Ca6S5Se (C2/m) was studied in LDA (remark: doubtful: it includes the strain energy of another functional's geometry), where its formation energy from the elements equals -2.29 eV per atom.